Au3Cd in Fm-3m was studied in PET-OMat-S (machine-learned potential), where its lowest Γ-point phonon frequency excluding acoustic modes (imaginary reported as negative) equals 71.61 cm⁻¹. orthorhombic Co2MoB4 in Immm, no. 71 ((010) in-plane biaxial strain of +3%) was studied in PET-MAD-S 1.6 (machine-learned potential), where its strain energy Es equals 25.81 meV atom⁻¹ and its mean in-plane normal stress in the tension-positive convention equals 16.36 GPa. hexagonal cadmium telluride (CdTe) in P6_422, no. 181 was studied in revPBE, where its compression modulus equals 40 GPa. When CdTe (F-43m) is measured, the bulk modulus is 42.9 GPa. Within r2SCAN meta-GGA, tetragonal AlSc2InN4 in P-4m2, no. 115 is found to have a volume per atom of 13.7 Å³/atom.